DFT results

transition-state theory on optB88-vdW//r2SCAN+rVV10 run on O-precovered Mo(110) (θ = 0.5 ML, threefold hollows, 2×1 structure), tetrakis(dimethylamido)hafnium adsorbed on a full inhibitor layer of aniline (bound by aniline → C6H6N* + ½ H2; 3.9 per nm²), less one molecule per cell,, 1.82 nm² slab cell, gas phase at 10 Pa (remark: not checked against measurements; with estimated vibrations) finished: log10(equilibrium coverage) of the molecularly adsorbed species at 250 °C, as a fraction of sites and with reactions neglected = -5.3
optB88-vdW//r2SCAN+rVV10 run on bare Ru(0001), (cyclopentadienyl)tris(dimethylamido)hafnium adsorbed on a full inhibitor layer of (dimethylamino)dimethyl(octyl)silane (bound by SiMe2(nOct)(NMe2) → SiC12H28N* + ½ H2; 1.9 per nm²), less one molecule per cell,, 1.57 nm² cell (remark: not checked against measurements; a better pose may have been missed; the inhibitors move aside, over an unknown barrier; the reference layer relaxed to a lower form) finished: molecular ΔE_ads (negative for binding) = -1.37 eV
transition-state theory on r2SCAN+rVV10 run on (-111) facet of monoclinic HfO2 bearing 2.3 terminal and 2.3 bridging hydroxyl (OH) groups per square nanometer, reaction O-H* + HfCl4 → O-HfCl3* + HCl at a full inhibitor layer of butanethiol (bound by BuSH + OH* → C4H9S* + H2O; 3.8 per nm²), 1.31 nm² slab cell, gas phase at 10 Pa (remark: not checked against measurements; from a constrained structure, not a true saddle; other bonds change too; the true top may be higher; with estimated vibrations) finished: log10 of the net rate per site in s⁻¹ at 150 °C, ignoring competing reactions = -8.5, log10 of the net rate per site in s⁻¹ at 250 °C, ignoring competing reactions = -7.2, log10 of the net rate per site in s⁻¹ at 350 °C, ignoring competing reactions = -6.2
rev-vdW-DF2//r2SCAN+rVV10 run on clean W(110), tetrakis(dimethylamido)hafnium adsorbed on a full inhibitor layer of 1-hexene (bound by BuCHCH2 → C6H11* + ½ H2; 3.4 per nm²), 1.48 nm² supercell (remark: not checked against measurements) finished: molecular ΔE_ads (negative for binding) = -0.78 eV
transition-state theory on rev-vdW-DF2//r2SCAN+rVV10 run on pristine TiN(100), reaction Ru(tmm)(CO)3 → Ru(tmm)(CO)2* + CO* (Ru(tmm)(CO)3 = tricarbonyl(trimethylenemethane)ruthenium) at a full inhibitor layer of 1,3-diisopropylimidazol-2-ylidene (bound by IiPr → C9H15N2* + ½ H2; 1.7 per nm²), 1.78 nm² slab cell, gas phase at 10 Pa (remark: not checked against measurements; from a constrained structure, not a true saddle; its electronic state is in doubt; with estimated vibrations) finished: E_a(from adsorbed state, 250 °C) in the Arrhenius rate law = 1.20 eV, log10 k_fwd (k_fwd in s⁻¹, adsorbed reactant) at 250 °C = 1.5, lg(k_rev/s⁻¹), T = 250 °C = 7.8, log10 of the site-normalised forward rate (s⁻¹) at 250 °C, reverse step neglected = -7.2
optB88-vdW//r2SCAN+rVV10 run on disordered RuO2 layer on Ru(0001), with 3.8 OH per nm² (a model of ruthenium's native oxide), reaction O-H* + Ru(tmm)(CO)3 → O-Ru(CO)3(tmm·H)* (Ru(tmm)(CO)3 = tricarbonyl(trimethylenemethane)ruthenium) at a full inhibitor layer of bis(dimethylamino)dimethylsilane (bound by SiMe2(NMe2)2 + H* → SiC4H12N* + C2H7N; 1.9 per nm²), 1.57 nm² cell (remark: not checked against measurements; from a constrained structure, not a true saddle; its electronic state is in doubt; one patch of a glass that a learned potential made; the true top may be higher) finished: ΔE_TS (vs. separated reactants) = 0.95 eV, shift of the transition-state energy by the inhibitor, inhibited less uninhibited surface, each at its best site = 1.13 eV
transition-state theory on optB88-vdW//r2SCAN+rVV10 run on non-crystalline SiO2 with 4.1 surface OH groups per square nanometer, Mo(CO)6 adsorbed on a full inhibitor layer of octylphosphonic acid (bound by OctPO3H2 + OH* → PC8H18O3* + H2O; 4.1 per nm²), 1.45 nm² supercell (remark: not checked against measurements; one patch of a glass that a learned potential made; the slab has a lower form; with estimated vibrations) finished: Arrhenius desorption activation energy of the intact molecule at 250 °C = 0.58 eV, log10 of the rate coefficient for molecular desorption in s⁻¹ at 150 °C = 9.5, log10 of the rate coefficient for molecular desorption in s⁻¹ at 250 °C = 10.8, log10 of the rate coefficient for molecular desorption in s⁻¹ at 350 °C = 11.7
rev-vdW-DF2//r2SCAN+rVV10 run on pristine C54-TiSi2(001), reaction C5H7O2* + H2O → Hacac + OH* at a full inhibitor layer of acetylacetone (enol) (bound by Hacac → C5H7O2* + H*; 2.6 per nm²), 1.57 nm² supercell (remark: r2SCAN+rVV10 missed its lab check on layers' densities and losses; includes a rearrangement of the surface; the slab has a lower form) finished: energy barrier with respect to the adsorbed state = 0.55 eV
transition-state theory on optB88-vdW//r2SCAN+rVV10 run on Si0.5Ge0.5(100) surface with each dimer's Si bearing OH and its Ge bearing H, on alternate sides of the dimer row, reaction Ge-H* + MoO2Cl2 → Ge-(MoO2Cl2·H)*, 1.22 nm² slab cell, gas phase at 10 Pa (remark: r2SCAN+rVV10 missed its lab check on sticking probabilities; a lower, reacted state exists; one random arrangement of the alloy; the product can fall back, so it assumes a further step that takes 1 s; with estimated vibrations) finished: log10 of the net rate per site in s⁻¹ at 150 °C, ignoring competing reactions = -5.0, log10 of the net rate per site in s⁻¹ at 250 °C, ignoring competing reactions = -6.7, log10 of the net rate per site in s⁻¹ at 350 °C, ignoring competing reactions = -7.9, log10 of the net rate per site in s⁻¹ at 450 °C, ignoring competing reactions = -8.7
transition-state theory on rev-vdW-DF2//r2SCAN+rVV10 run on clean Cu(111), reaction [C6H6N]* + Hf(MeCp)2Me2 → Me* + [C6H6N]Hf(MeCp)2Me (Hf(MeCp)2Me2 = dimethylbis(methylcyclopentadienyl)hafnium) at a full inhibitor layer of aniline (bound by aniline → C6H6N* + ½ H2; 5.4 per nm²), less one molecule per cell,, 1.48 nm² slab cell, gas phase at 10 Pa (remark: not checked against measurements; a surface atom is drawn up, over an unknown barrier; with estimated vibrations) finished: k_B T² d ln k_des/dT for the gaseous product at 250 °C = 0.99 eV, 250 °C desorption rate constant of the gaseous product, as log10(k/s⁻¹) = 9.5
r2SCAN+rVV10 run on wurtzite CoO(0001) with 5.7 bridging OH per nm² (a model of native cobalt oxide), reaction O-[C6H11]* + MoO2Cl2 → O-MoOCl2(O[C6H11])* at a full inhibitor layer of 3-hexyne (bound by hexyne + H* → C6H11*; 2.8 per nm²), 1.40 nm² supercell (remark: not checked against measurements; an unconfirmed saddle; its electronic state is in doubt) finished: ΔE_TS (vs. separated reactants) = 0.31 eV, energy barrier with respect to the adsorbed state = 0.80 eV
r2SCAN+rVV10 run on hydroxylated hexagonal La2O3(0001), with 10.0 OH per nm², bis(ethylcyclopentadienyl)ruthenium adsorbed on a full inhibitor layer of butanethiol (bound by BuSH + OH* → C4H9S* + H2O; 5.8 per nm²), 1.20 nm² cell (remark: crowded by its periodic images; the slab has a lower form; the surface has many forms, and lower ones may exist) finished: min. d(H···H) between adsorbate and inhibitor = 2.26 Å, height of the precursor's Ru relative to the undisturbed layer's topmost non-H atom = 3.2 Å, Bader charge of the adsorbate = 0.01 e
transition-state theory on HSE06-D3(BJ)//r2SCAN+rVV10 run on non-crystalline Al2O3 with 7.2 surface OH groups per square nanometer, reaction O-H* + GaCl3 → O-GaCl2* + HCl, 1.11 nm² slab cell, gas phase at 10 Pa (remark: r2SCAN+rVV10 missed its lab check on sticking probabilities; one patch of a glass that a learned potential made; other bonds change too; the saddle covers only part of the step; the slab has a lower form) finished: lg(k_rev/s⁻¹), T = 250 °C = 9.5
optB88-vdW//r2SCAN+rVV10 run on clean Co(0001), reaction C4H10O3P* + H2O → BuPO3H2 + OH* at a full inhibitor layer of butylphosphonic acid (bound by BuPO3H2 → PC4H10O3* + ½ H2; 5.4 per nm²), 1.47 nm² supercell (remark: r2SCAN+rVV10 missed its lab check on layers' densities and losses; a structure isn't fully relaxed) finished: ΔE, separated reactants → adsorbed products = 0.46 eV, ΔE_r for non-interacting reactants going to non-interacting products = 1.68 eV, by-product desorption energy = 1.23 eV
r2SCAN+rVV10 run on AlN(0001), with NH2 on three in four of the top Al atoms and NH3 on the rest, carrying the product of N-H* + Ru(cymene)(chd) → N-Ru(cymene)(chd·H)*, reaction Ru(cymene)(chd·H)* + H2 → Ru(chd·H)(H2)* + cymene (with the co-reactant's H-H bond parted), 1.00 nm² supercell (remark: not checked against measurements; a lower path may exist; a structure isn't fully relaxed; crowded by its periodic images; the ligand could probably leave far faster unaided; the polar slab has an unscreened field; the precursor's own reaction is doubtful; the reference surface relaxed to a lower form) finished: max ΔE‡ from a minimum on the path = 0.12 eV
transition-state theory on rev-vdW-DF2//r2SCAN+rVV10 run on bare CoSi2(111), ending in a Si-Co-Si trilayer, reaction HfCl4 → HfCl3* + Cl* at a full inhibitor layer of aniline (bound by aniline → C6H6N* + H*; 3.6 per nm²), 1.10 nm² cell, gas at 10 Pa (remark: not checked against measurements; from a constrained structure, not a true saddle; the product can fall back, so it assumes a further step that takes 1 s; the top may be a constrained point on the way into the layer; with estimated vibrations) finished: log10 of the net rate per site in s⁻¹ at 150 °C, ignoring competing reactions = -15.6, log10 of the net rate per site in s⁻¹ at 250 °C, ignoring competing reactions = -15.2, log10 of the net rate per site in s⁻¹ at 350 °C, ignoring competing reactions = -14.8
transition-state theory on optB88-vdW//r2SCAN+rVV10 run on a-Ta2O5/O-MoH(C5H5)2* with 4.7 OH nm⁻², formed via O-H* + MoCp2H2 → O-MoH(C5H5)2* + H2, reaction MoH(C5H5)2* + H2 → MoH2(C5H5)2* + H* (with that H on an atom that held the fragment, and then MoC10H12 leaves to the gas), 1.27 nm² slab cell, gas phase at 10 Pa (remark: not checked against measurements; a lower path may exist; an upper limit; one patch of a glass that a learned potential made; the precursor's own reaction is doubtful; the slab has a lower form) finished: log10 of the net rate per site in s⁻¹ at 150 °C, ignoring competing reactions = -9.3, log10 of the net rate per site in s⁻¹ at 250 °C, ignoring competing reactions = -6.9, log10 of the net rate per site in s⁻¹ at 350 °C, ignoring competing reactions = -5.1, log10 of the net rate per site in s⁻¹ at 450 °C, ignoring competing reactions = -3.9
transition-state theory on ωB97M-V//r2SCAN+rVV10 run on Si(100)-(2×1), with one H on each dimer atom, carrying the product of Si-H* + MoCp2H2 → Si-MoH2(C5H5)* + CpH, H2 adsorbed, 1.18 nm² slab cell, gas phase at 10 Pa (remark: not checked against measurements; the precursor's own reaction is doubtful) finished: log10(equilibrium coverage) of the molecularly adsorbed species at 250 °C, as a fraction of sites and with reactions neglected = -6.4
HSE06-D3(BJ)//r2SCAN+rVV10 run on amorphous MoO3 with 4.1 OH per nm² (a model of molybdenum's native oxide), reaction [C5H5N]* + Ru(tmm)(CO)3 → [C5H5N]Ru(tmm)(CO)2* + CO (Ru(tmm)(CO)3 = tricarbonyl(trimethylenemethane)ruthenium) at a full inhibitor layer of pyridine (bound by pyridine → C5H4N* + H*; 2.0 per nm²), less one molecule per cell,, 1.46 nm² cell (remark: not checked against measurements; one patch of a glass that a learned potential made) finished: ΔE, separated reactants → adsorbed products = 1.30 eV
transition-state theory on HSE06-D3(BJ)//r2SCAN+rVV10 run on amorphous Si3N4 with 4.3 NH2 and 4.3 NH per nm², H2O adsorbed on a full inhibitor layer of 1,2,4-triazole (bound by triazole + NH2* → C2H2N3* + NH3; 3.4 per nm²), 1.16 nm² cell (remark: r2SCAN+rVV10 missed its lab check on layers' densities and losses; one patch of a glass that a learned potential made; the slab has a lower form) finished: Arrhenius desorption activation energy of the intact molecule at 250 °C = 0.57 eV, log10 of the rate coefficient for molecular desorption in s⁻¹ at 150 °C = 9.7, log10 of the rate coefficient for molecular desorption in s⁻¹ at 250 °C = 11.1, log10 of the rate coefficient for molecular desorption in s⁻¹ at 350 °C = 11.9, log10 of the rate coefficient for molecular desorption in s⁻¹ at 450 °C = 12.5